DFT results

* CsNaMgPb [Ama2], +0.75% uniaxial strain along [001]: r2SCAN+rVV10 calculated band gap 0.00 eV
* Mn2As2O7 [#12], AFM, alternating (001) planes: HSE calculated band gap 2.95 eV
* Cu2GaFeO4 [#187], under +1.5% shear between [1-100] and [0001]: HSE calculated band gap 1.77 eV [experiment: CuGa0.5Fe0.5O2 (alloy, delafossite, R-3m): optical gap = 3.4 eV (film, direct)]
* RuAuCd2In2 [P4/mmm]: GGA-PBEsol calculated band gap 0.00 eV
* ScPt2Cd [#123], P = 20 GPa: WC calculated band gap 0.00 eV
* Ca6HfS8 [Fm-3m], -1.5% uniaxial strain along [111]: OFR2 calculated band gap 2.35 eV
* HfMoS2Te2 [P-6m2]: SCAN calculated band gap 0.00 eV
* In2Al4P3As3 [P3m1]: HSE calculated band gap 1.44 eV